formula & space group & functional & remark & highest phonon wavenumber at q = 0 (without LO–TO splitting) [1/cm] & experiment \\
\hline
InGeO3 & C2/c & DFT (r2SCAN) & has imaginary modes; without LO-TO splitting & 854 & - \\
KGdGeS$_{4}$ & P2$_{1}$, no. 4 & r2SCAN+rVV10 & without LO-TO splitting & 424 & - \\
Cu$_{2}$CrS$_{4}$ & I$\bar{4}$2m, no. 121 & r2SCAN+rVV10 & without LO-TO splitting & 478 & - \\
VO$_{2}$ & C2/c, no. 15 & r2SCAN+U & without LO-TO splitting & 806 & VO2 (low-temperature phase, P21/c): highest zone-centre phonon = 710 cm⁻¹ (infrared-active, E perpendicular to a_m, infrared spectroscopy) \\